| Formula | Symmetry | Method | Remark | Result |
|---|---|---|---|---|
| Y<sub>3</sub>Cu<sub>2</sub>Al<sub>7</sub> | R-3m, No. 166 | r²SCAN | metallic, and in good metals electrons carry most of the heat | Pugh ratio (K/G) 1.32; longitudinal sound velocity 6.58 km s⁻¹; transverse elastic wave velocity v<sub>t</sub> 4.04 km s⁻¹; Debye velocity 4.46 km s⁻¹; Debye temperature 504 K; minimum lattice thermal conductivity κ<sub>min</sub> 1.2 W/m·K |
| PbZrO3 | Amm2 | r²SCAN | - | m<sub>h</sub>* (∥ a) 0.40 mₑ; m<sub>h</sub>* (∥ c) 0.96 mₑ; hole effective mass along b 1.0 mₑ |
| NiAuGa<sub>2</sub>Te<sub>4</sub> | I-4, No. 82 | r²SCAN+rVV10 | - | ρλ product along the least favorable axis 104 ×10⁻¹⁶ Ω m² |
| ordered Ga<sub>0.375</sub>Al<sub>0.625</sub> | Cmmm, No. 65 | r²SCAN | - | reflectance at a wavelength of 450 nm 93 %; reflectance at a wavelength of 550 nm 92 %; reflectance at a wavelength of 633 nm 92 %; reflectance at a wavelength of 650 nm 92 % |
| AuGeTe | P21/c | r²SCAN+rVV10 | - | ρλ product along the least favorable axis 85.3 ×10⁻¹⁶ Ω m² |
| Sr<sub>3</sub>LaMn<sub>2</sub>Ti<sub>2</sub>O<sub>12</sub> | R-3m, No. 166 | r²SCAN+U | - | paramagnetic Curie temperature θ<sub>p</sub> 542 K |
| LiCu<sub>3</sub>Ru<sub>2</sub>O<sub>6</sub> | C2/m, No. 12 | r²SCAN shifted to the HSE06 gap | - | calculated absorption onset energy minus bandgap 0.10 eV; direct absorption onset at α = 10 μm⁻¹ 1.71 eV; α<sub>dir</sub>(589 nm) 36 per μm; theoretical maximum power conversion efficiency of a 0.5 μm thick solar cell from direct absorption 28.0 % |
| RbCoTeO6 | P312 | r²SCAN+U | - | onset of opposite-spin states below the top of the valence band 0.36 eV; absolute difference between majority- and minority-spin CBM energies 0.39 eV |
| HfVPd₁₄ | P4/mmm | r²SCAN | - | n(Hf 5d) per atom summed over filled states 2.7; DOS-weighted average of E − E<sub>F</sub> over occupied Hf 5d states -3.34 eV; n(V 3d) per atom summed over filled states 3.6; DOS-weighted average of E − E<sub>F</sub> over occupied V 3d states -1.95 eV; n(Pd 4d) per atom summed over filled states 9.3; DOS-weighted average of E − E<sub>F</sub> over occupied Pd 4d states -2.72 eV |
| BaEr<sub>2</sub>Se<sub>4</sub> | Pnma, No. 62 | r²SCAN+rVV10 | - | conduction-band density-of-states effective mass 0.53 mₑ; N<sub>C</sub> (300 K) 9.6e+18 cm⁻³; gap to the next-higher conduction band 0.27 eV; m<sub>h</sub>* 0.71 mₑ; valence band DOS mass 1.1 mₑ; effective valence band density of states (300 K) 2.9e+19 cm⁻³ |
| BaAgInBi2 | I-4m2 | r²SCAN+rVV10 | - | fraction of incident sunlight absorbed by an opaque specimen 50 %; visible light transmittance of a 10 nm film 20 %; hyperbolic window width 0.00 eV; average interband dielectric loss factor ε″ over the 800–2500 nm band 18 |
| Cu₄TeSeS₂ | I4̄ | r²SCAN | - | E<sub>f</sub> -0.20 eV per atom |